Task: estimate the DFT-r2SCAN result for N at the P position (site 2 of 3) in In₆P₃AsSb₂ [Pm, No. 6] (1-in-6 replacement).
Answer: substitution energy 1.92 eV

Task: estimate the DFT-PBEsol result for CdAs2 [Pna21].
Answer: average volume per atom 26.9 Å³/atom

Q: What does DFT-PBEsol give for a neutral O interstitial in Y3Ni2AuIn3 [P31m] (27-atom cell)?
A: The density of states N(E) averaged over approximately EF ± 0.4 eV is 0.582 states/eV per atom.

Task: estimate the DFT-PBEsol result for a neutral Ba vacancy defect in BaCe₂ZnS₅ [I4/mcm, No. 140] (36-atom simulation cell).
Answer: mean outward NN displacement Δr around the defect 0.092 Å and largest atomic shift in the host crystal 0.130 Å

Task: estimate the DFT-r2SCAN result for Lu at the Y position in Mg₃Y₃Rh₂Zn [P31m, No. 157] (1-in-9 replacement).
Answer: unit-cell edge length a 7.365 Å, c 4.025 Å, mean dopant–neighbour distance over the 11 closest atoms 3.138 Å and per-atom volume change ΔV/V0 -0.573 %

Task: estimate the PBEsol+DMFT result for Pt substituting for Ni (site 2 of 5) in Co2PdNi5 [R3m] (20% Pt).
Answer: highest long-lived on-site d-electron moment in the paramagnetic (PM) phase 1.333 Bohr magnetons and maximum equal-time d-shell moment 1.826 Bohr magnetons

Task: estimate the DFT-HSE06 result for the (010) surface of CaO2 [Pna21] (3.6 Å film).
Answer: computed energy band gap 4.62 eV

Q: What does DFT-HSE06 give for a neutral Zn-on-Se antisite (site 1 of 2) in Cd5ZnS4Se2 [P3m1] (36-atom cell)?
A: The computed width of the largest electronic gap close to EF is 1.104 eV and the computed highest occupied to lowest unoccupied eigenvalue gap is 1.104 eV.

Task: estimate the r2SCAN+SOC result for the (110) surface of Heusler ScPd2In [Fm-3m] (9.2 Å film).
Answer: density of states N(E) averaged over approximately EF ± 0.2 eV 0.451 states/eV per atom

Task: estimate the DFT-PBEsol result for FeGeOS [P2₁2₁2₁, No. 19] (remark: without LO-TO splitting).
Answer: highest-frequency Γ mode without LO–TO splitting 570 cm^-1

Measurements on ZnN6 (phase not stated) find a formation enthalpy of 52 kcal/mol (298.15 K).
Q: What does DFT (LDA) give for ZnN₆ [C2, No. 5] (remark: doubtful: it includes the strain energy of another functional's geometry)?
A: The formation energy from the elements is 0.10 eV atom⁻¹.

Q: What does DFT-r2SCAN give for a film, in (100) orientation, of PtTe₅ (thickness ≈ 10 Å)?
A: The work function Φ is 4.80 eV.